First-principles data

RbCrC2O6 in R-3, Si substituting for C, 1 in 8 by r2SCAN+rVV10 -> total spin magnetic moment of the cell 12 μB, maximum local spin moment 2.607 μB
BaCuAs in P213, neutral Ba interstitial, 24-atom cell, from the pure elements by MACE-MPA-0 (machine-learned potential) -> formation energy E_f 3.28 eV
D024 TiPt3 in P63/mmc, (0001) surface, 6.7 Å film by HSE -> calculated band gap Eg 0.00 eV
AsNi2PYb in Fmm2 by r²SCAN -> calculated band gap Eg 0.00 eV
Al5CoNiRu3(1 1 0) surface in P4mm, 6.3 Å thick by HSE (remark: doubtful: it includes the strain energy of another functional's geometry) -> surface energy σ 2.34 J/m^2
Cd7ZnS6Se2 in P3m1, neutral Se vacancy (next to 4 Cd), 48-atom cell, from the pure elements by rev-vdW-DF2 (remark: doubtful: it includes the strain energy of another functional's geometry) -> formation energy E_f 1.91 eV
Ni2Pd2Cu in Cmcm by BEEF-vdW -> magnetization M 0.36 μB/atom
Al7CaNi5 in Imm2, neutral Al on the Ni site (next to 6 Al and 4 Ni), 26-site supercell by HSE03 -> mean density of states in a window of roughly ±0.4 eV centred on EF 0.315 states/eV per atom
beta-Y2Si2O7 in C2/m, Mo substituting for Si, 1 in 6 by vdW-DF-C09 -> calculated HOMO-LUMO energy gap ΔEHL 1.084 eV
Al3B5N5P3 in Cm by rVV10 -> electron effective mass m* 0.97 m₀
Co2Fe6Ni2PdPt in Cm by r²SCAN -> magnetization M 1.88 μB/atom
CuOY3(1 0 0) surface in Cmcm, 7.1 Å thick by BEEF-vdW -> mean density of states in a window of roughly ±0.4 eV centred on EF 0.903 states/eV per atom
AlInS3 in Cmc21 by r2SCAN+D3(BJ) -> volume per atom 22.2 Å^3/atom
MoS4Ta in P-6m2, I dopant on a S site (next to 3 Mo), site fraction 1/16 by r2SCAN+D3(BJ) -> mean density of states in a window of roughly ±0.4 eV centred on EF 0.372 states/eV per atom
Cd2LaMg4Y in P4/mmm by GGA-PBEsol -> volume per atom 23.3 Å^3/atom
SrMg4In8 in C2/m, neutral In vacancy (14-fold site), 26-atom cell, from the pure elements by GGA-PBEsol -> formation energy E_f 0.75 eV
Cu2Sb3(11-20) surface in R-3c, 14.0 Å thick by r²SCAN (remark: doubtful: this method may have relaxed the cell to another structure than the given one) -> WF 4.82 eV
C3Si5 in P3m1 by GGA-PBEsol -> volume per atom 12.1 Å^3/atom
Ta5Ti(1 0 0) surface in P21/m, 10.7 Å thick by GGA-PBEsol -> mean density of states in a window of roughly ±0.2 eV centred on EF 1.502 states/eV per atom
IrRhZnSi in F-43m, (110) surface, 4.2 Å film by HSE (remark: doubtful: it includes the strain energy of another functional's geometry) -> surface energy σ 1.63 J/m^2
In2Nb5(0 0 1) surface in C2/m, 14.7 Å thick by vdW-DF3-opt2 -> mean density of states in a window of roughly ±0.2 eV centred on EF 0.980 states/eV per atom
Ga2Rh2Sr in P4/nmm by HLE17 -> mean density of states in a window of roughly ±0.2 eV centred on EF 0.377 states/eV per atom
Bi2S3Sb2Se3 in Pmc21, 2D sheet, 1L by r2SCAN+D3(BJ)+SOC (remark: doubtful: this method may have relaxed the cell to another structure than the given one) -> harmonic mean of the directional hole effective masses 0.719 m₀
Ag2AuF6Ga(0 1 0) surface in C2/m, 4.3 Å thick by GGA-PBEsol -> calculated minimum direct band gap 1.783 eV